Calculated properties

Formula, Symmetry, Case, Functional, Remark, Energy of formation [eV/atom]
TaNbZn₄Tl₂, P4/mmm, 2 + 2 superlattice, PBEsol, -, 0.1
TiTaRuNi3, R3m, -, MACE-MPA-0 (machine-learned potential), -, -0.3
La₂AgAuO₄, P1̄, 1 + 1 superlattice, PBEsol, -, -2.2
SrCaCo₄Ga₄, F222, 1 + 1 superlattice, r2SCAN+rVV10, -, -0.1
NbTaCo₃Ag, R3m, -, PBEsol, -, 0.1
CaAuZn, Pnma, -, r2SCAN+SOC, doubtful: it includes the strain energy of another functional's geometry, -0.7
Co₄Fe, R3̄m, -, MACE-MPA-0 (machine-learned potential), -, 0.0
MgZnPb₂Bi₄, P4/mmm, 2 + 2 superlattice, PET-OMat-S (machine-learned potential), -, 0.1